Simulation summary

1. SrHf20Se12 [R-3m]: r2SCAN meta-GGA crystal density 11.00 g cm⁻³, energy relative to competing phases 61 meV atom⁻¹, cohesive energy (E_coh) 5.84 eV atom⁻¹, total density of states (TDOS) at E_F 0.31 per eV per atom
2. Y4Ir2CuAg [P4/mmm]: r2SCAN meta-GGA crystal density 9.07 g cm⁻³, energy relative to competing phases 26 meV atom⁻¹, cohesive energy (E_coh) 5.30 eV atom⁻¹, total density of states (TDOS) at E_F 0.57 per eV per atom
3. InS [Pnnm]: r2SCAN meta-GGA crystal density 4.88 g cm⁻³, energy relative to competing phases -37 meV atom⁻¹, cohesive energy (E_coh) 3.37 eV atom⁻¹ [measured: density = 5.18 g/cm³]
4. Sc2WO6 [P42/mnm]: r2SCAN meta-GGA crystal density 5.82 g cm⁻³, energy relative to competing phases 9 meV atom⁻¹, cohesive energy (E_coh) 6.87 eV atom⁻¹
5. ErY2CuO6 [P1]: r2SCAN meta-GGA crystal density 6.60 g cm⁻³, energy relative to competing phases 20 meV atom⁻¹
6. Mn2TaGa [Fm-3m]: r2SCAN meta-GGA crystal density 10.26 g cm⁻³, energy relative to competing phases 63 meV atom⁻¹, cohesive energy (E_coh) 4.45 eV atom⁻¹, total density of states (TDOS) at E_F 0.68 per eV per atom
7. CoIr2 [P-3m1]: r2SCAN meta-GGA crystal density 18.49 g cm⁻³, energy relative to competing phases 39 meV atom⁻¹, cohesive energy (E_coh) 6.29 eV atom⁻¹, total density of states (TDOS) at E_F 0.97 per eV per atom
8. Pt6Cu2Zn [P-31m]: r2SCAN meta-GGA crystal density 17.54 g cm⁻³, energy relative to competing phases 25 meV atom⁻¹, cohesive energy (E_coh) 5.05 eV atom⁻¹, total density of states (TDOS) at E_F 0.70 per eV per atom
9. ScTcN2 [Pnma]: r2SCAN meta-GGA crystal density 6.81 g cm⁻³, energy relative to competing phases 32 meV atom⁻¹, cohesive energy (E_coh) 6.10 eV atom⁻¹, total density of states (TDOS) at E_F 0.18 per eV per atom
10. SrLa2AlThN3 [I4mm]: r2SCAN meta-GGA crystal density 6.21 g cm⁻³, energy relative to competing phases 73 meV atom⁻¹, cohesive energy (E_coh) 5.44 eV atom⁻¹, total density of states (TDOS) at E_F 0.28 per eV per atom
11. C14 FeBe2 [P63/mmc]: r2SCAN meta-GGA crystal density 4.74 g cm⁻³, energy relative to competing phases -89 meV atom⁻¹, cohesive energy (E_coh) 4.32 eV atom⁻¹, total density of states (TDOS) at E_F 0.27 per eV per atom [measured: density = 4.632 g/cm³ (X-ray density)]
12. MgInSi2Te6 [R3]: r2SCAN+rVV10 crystal density 5.23 g cm⁻³, energy relative to competing phases 49 meV atom⁻¹, cohesive energy (E_coh) 3.25 eV atom⁻¹, total density of states (TDOS) at E_F 0.85 per eV per atom
13. CsTi4O8 [C2/m]: r2SCAN meta-GGA crystal density 3.82 g cm⁻³, energy relative to competing phases -8 meV atom⁻¹, cohesive energy (E_coh) 6.42 eV atom⁻¹, total density of states (TDOS) at E_F 0.33 per eV per atom
14. CaSnAs [P4/nmm]: r2SCAN+rVV10 crystal density 4.84 g cm⁻³, energy relative to competing phases -13 meV atom⁻¹, cohesive energy (E_coh) 3.79 eV atom⁻¹, total density of states (TDOS) at E_F 0.24 per eV per atom
15. BaSc2Zr2Sb2S [I4/mmm]: r2SCAN meta-GGA crystal density 5.62 g cm⁻³, energy relative to competing phases 73 meV atom⁻¹, cohesive energy (E_coh) 4.86 eV atom⁻¹, total density of states (TDOS) at E_F 0.65 per eV per atom
16. HoCd2NbO6 [P21]: r2SCAN meta-GGA crystal density 7.59 g cm⁻³, energy relative to competing phases 35 meV atom⁻¹
17. FeSn3 [Cmce]: r2SCAN meta-GGA crystal density 7.49 g cm⁻³, energy relative to competing phases 160 meV atom⁻¹, cohesive energy (E_coh) 3.45 eV atom⁻¹, total density of states (TDOS) at E_F 0.41 per eV per atom
18. Sr3Rh2Bi3 [Cmcm]: r2SCAN+rVV10 crystal density 8.19 g cm⁻³, energy relative to competing phases 55 meV atom⁻¹, cohesive energy (E_coh) 3.86 eV atom⁻¹, total density of states (TDOS) at E_F 0.58 per eV per atom
19. Sc16SnSi15O56 [R-3c]: r2SCAN meta-GGA crystal density 4.37 g cm⁻³, energy relative to competing phases 80 meV atom⁻¹, cohesive energy (E_coh) 6.69 eV atom⁻¹
20. LiAg3Mg4Zn4Al4O16 [C2/m]: r2SCAN meta-GGA crystal density 5.30 g cm⁻³, energy relative to competing phases 115 meV atom⁻¹, cohesive energy (E_coh) 4.81 eV atom⁻¹
21. Ca12Bi8Sc11NbS16 [P-3m1]: r2SCAN+rVV10 crystal density 4.89 g cm⁻³, energy relative to competing phases 85 meV atom⁻¹, cohesive energy (E_coh) 4.88 eV atom⁻¹, total density of states (TDOS) at E_F 0.28 per eV per atom
22. Fe3Co2As4 [Cm]: r2SCAN meta-GGA crystal density 7.32 g cm⁻³, energy relative to competing phases 131 meV atom⁻¹, cohesive energy (E_coh) 3.96 eV atom⁻¹, total density of states (TDOS) at E_F 0.30 per eV per atom
23. CaBe8C3N2 [P-3m1]: r2SCAN meta-GGA crystal density 2.76 g cm⁻³, energy relative to competing phases 34 meV atom⁻¹, cohesive energy (E_coh) 5.24 eV atom⁻¹
24. Zr6Ni7Sn6 [C222]: r2SCAN meta-GGA crystal density 7.97 g cm⁻³, energy relative to competing phases 42 meV atom⁻¹, cohesive energy (E_coh) 5.21 eV atom⁻¹, total density of states (TDOS) at E_F 0.22 per eV per atom
25. FeGaO3 [P21/m]: r2SCAN+U crystal density 5.32 g cm⁻³, energy relative to competing phases 33 meV atom⁻¹ [measured: FeGaO3 (Pna21): density = 5330 kg/m³, or 5.33 g/cm³]
26. Ba2SnS4 [P21/c]: r2SCAN meta-GGA crystal density 4.21 g cm⁻³, energy relative to competing phases -7 meV atom⁻¹, cohesive energy (E_coh) 4.42 eV atom⁻¹ [measured: density = 4.24 g/cm³ (α, monoclinic, X-ray diffraction)]
27. MnP-type FeP [Pnma]: r2SCAN meta-GGA crystal density 6.36 g cm⁻³, energy relative to competing phases -74 meV atom⁻¹, cohesive energy (E_coh) 4.47 eV atom⁻¹, total density of states (TDOS) at E_F 0.10 per eV per atom [measured: density = 6.07 g/cm³ (MnP type, 298 K)]
28. Bi2Sb2TeSe5 [P2/m]: r2SCAN+rVV10 crystal density 6.76 g cm⁻³, energy relative to competing phases 33 meV atom⁻¹, cohesive energy (E_coh) 2.98 eV atom⁻¹
29. LiSnSi3P4 [C2/m]: r2SCAN+rVV10 crystal density 2.98 g cm⁻³, energy relative to competing phases 23 meV atom⁻¹, cohesive energy (E_coh) 4.01 eV atom⁻¹
30. La2Ir2O [Fd-3m]: r2SCAN meta-GGA crystal density 11.98 g cm⁻³, energy relative to competing phases 173 meV atom⁻¹, cohesive energy (E_coh) 6.57 eV atom⁻¹, total density of states (TDOS) at E_F 0.57 per eV per atom
31. GeIrO4 [Cmmm]: r2SCAN meta-GGA crystal density 9.02 g cm⁻³, energy relative to competing phases 99 meV atom⁻¹, cohesive energy (E_coh) 5.01 eV atom⁻¹, total density of states (TDOS) at E_F 0.24 per eV per atom
32. Sr2PtO3 [Imm2]: r2SCAN+rVV10 crystal density 7.68 g cm⁻³, energy relative to competing phases 23 meV atom⁻¹, cohesive energy (E_coh) 5.41 eV atom⁻¹